Calculated properties

According to r2SCAN+U, Sr8Cr3RuO16 [I422] has a nearest neighbours (Cr–O) of 1.88 Å, a nearest neighbours (Ru–O) of 1.92 Å and a nearest neighbours (Sr–O) of 2.46 Å.

According to r2SCAN, TeO3 [P6_322] has a nearest neighbours (Te–O) of 1.93 Å.

According to r2SCAN, Ce3NpZr2N6 [C2/m] has a nearest neighbours (Zr–N) of 2.31 Å, a nearest neighbours (Np–N) of 2.38 Å and a nearest neighbours (Ce–N) of 2.49 Å.

According to r2SCAN, Hf4PtZn3 [Pmm2] has a nearest neighbours (Zn–Zn) of 2.58 Å, a nearest neighbours (Pt–Zn) of 2.65 Å, a nearest neighbours (Hf–Pt) of 2.75 Å and a nearest neighbours (Hf–Zn) of 2.76 Å.

According to r2SCAN, Sc2Ni3Al [P6_3/mmc] has a nearest neighbours (Ni–Al) of 2.45 Å and a nearest neighbours (Sc–Ni) of 2.81 Å.

At the r2SCAN level, AgCuF6 [R-3] shows a nearest neighbours (Cu–F) of 1.88 Å and a nearest neighbours (Ag–F) of 2.06 Å.

At the r2SCAN+U+rVV10 level, RbCoBr2F [P21/m] shows a nearest neighbours (Co–F) of 1.91 Å, a nearest neighbours (Co–Br) of 2.58 Å and a nearest neighbours (Rb–F) of 2.65 Å.

According to r2SCAN+rVV10, Cs6MnTe4 [P63mc] has a nearest neighbours (Mn–Te) of 2.80 Å and a nearest neighbours (Cs–Te) of 3.76 Å.

According to r2SCAN, Y6Rh2S [P2_1/c] has a nearest neighbours (Y–S) of 2.68 Å and a nearest neighbours (Y–Rh) of 2.75 Å.

According to r2SCAN, Sr2Zn3Sn [Fmmm] has a nearest neighbours (Zn–Zn) of 2.55 Å, a nearest neighbours (Zn–Sn) of 2.71 Å, a nearest neighbours (Sr–Zn) of 3.31 Å and a nearest neighbours (Sr–Sn) of 3.44 Å.

According to r2SCAN, Ca2Au3Bi [Pmm2] has a nearest neighbours (Au–Au) of 2.72 Å, a nearest neighbours (Au–Bi) of 2.84 Å and a nearest neighbours (Ca–Au) of 3.14 Å.

At the r2SCAN+rVV10 level, C13H15ClN2O [P2_1] shows a nearest neighbours (H–O) of 1.01 Å, a nearest neighbours (H–N) of 1.02 Å, a nearest neighbours (C–H) of 1.08 Å, a nearest neighbours (C–N) of 1.32 Å, a nearest neighbours (C–C) of 1.37 Å and a nearest neighbours (C–Cl) of 1.73 Å.

At the r2SCAN level, NiCr11S16 [P-1] shows a nearest neighbours (Cr–S) of 2.35 Å and a nearest neighbours (Ni–S) of 2.41 Å.

At the r2SCAN level, Rb5Tl3O [Cmcm] shows a nearest neighbours (Rb–O) of 2.62 Å and a nearest neighbours (Tl–Tl) of 3.04 Å.

According to r2SCAN, Cs6PoO6 [R-3] has a nearest neighbours (Po–O) of 2.09 Å and a nearest neighbours (Cs–O) of 2.84 Å.

At the r2SCAN+rVV10 level, Cs2ThUS6 [Fm-3m] shows a nearest neighbours (U–S) of 2.55 Å, a nearest neighbours (Th–S) of 2.75 Å and a nearest neighbours (Cs–S) of 3.75 Å.

At the r2SCAN level, La2Ni3Zn2 [C2/m] shows a nearest neighbours (Ni–Zn) of 2.42 Å and a nearest neighbours (La–Ni) of 2.63 Å.

According to r2SCAN+rVV10, RbKZn2AsP [P3m1] has a nearest neighbours (Zn–As) of 2.39 Å, a nearest neighbours (Zn–P) of 2.39 Å, a nearest neighbours (K–Zn) of 3.44 Å and a nearest neighbours (Rb–P) of 3.58 Å.

At the r2SCAN+rVV10 level, Bi4MnS7 [C2/m] shows a nearest neighbours (Mn–S) of 2.45 Å and a nearest neighbours (Bi–S) of 2.63 Å.

According to r2SCAN, La4Co3 [R-3m] has a nearest neighbours (La–Co) of 3.04 Å.

At the r2SCAN level, Na2TlCaF8 [Pmmm] shows a nearest neighbours (Tl–F) of 2.22 Å, a nearest neighbours (Ca–F) of 2.33 Å and a nearest neighbours (Na–F) of 2.33 Å.

At the r2SCAN level, Ba4IrGa3 [Pmm2] shows a nearest neighbours (Ir–Ga) of 2.48 Å, a nearest neighbours (Ga–Ga) of 2.59 Å, a nearest neighbours (Ba–Ir) of 3.25 Å and a nearest neighbours (Ba–Ga) of 3.36 Å.

At the r2SCAN level, FrCo5Se8 [C2/m] shows a nearest neighbours (Co–Se) of 2.33 Å and a nearest neighbours (Fr–Se) of 3.53 Å.

At the r2SCAN level, Ti2VGa2 [P4/mbm] shows a nearest neighbours (Ga–Ga) of 2.47 Å, a nearest neighbours (Ti–Ga) of 2.57 Å and a nearest neighbours (V–Ga) of 2.66 Å.

According to r2SCAN, C15 NpFe2 [Fd-3m] has a nearest neighbours (Fe–Fe) of 2.56 Å and a nearest neighbours (Np–Fe) of 3.00 Å.

According to r2SCAN, Fe4P6ON12 [I-43m] has a nearest neighbours (P–N) of 1.63 Å and a nearest neighbours (Fe–O) of 2.03 Å.

According to r2SCAN, Gd3Ni6Ga2 [Im-3m] has a nearest neighbours (Ni–Ga) of 2.46 Å and a nearest neighbours (Gd–Ni) of 2.77 Å.

At the r2SCAN level, EuMgAg5 [I-4m2] shows a nearest neighbours (Mg–Ag) of 2.73 Å, a nearest neighbours (Ag–Ag) of 2.80 Å and a nearest neighbours (Eu–Ag) of 3.12 Å.

According to r2SCAN, Nb2BSb [P6_3/mmc] has a nearest neighbours (Nb–B) of 2.30 Å and a nearest neighbours (Nb–Sb) of 2.86 Å.

According to r2SCAN, CsRu(AsO4)2 [P-3] has a nearest neighbours (As–O) of 1.63 Å, a nearest neighbours (Ru–O) of 1.94 Å and a nearest neighbours (Cs–O) of 3.16 Å.

According to r2SCAN+U, CoAuO2 [P6_3/mmc] has a nearest neighbours (Co–O) of 1.92 Å and a nearest neighbours (Au–O) of 2.09 Å.

According to r2SCAN, Ba4Sr3 [P6/mmm] has a nearest neighbours (Ba–Ba) of 3.94 Å, a nearest neighbours (Sr–Sr) of 4.06 Å and a nearest neighbours (Ba–Sr) of 4.55 Å.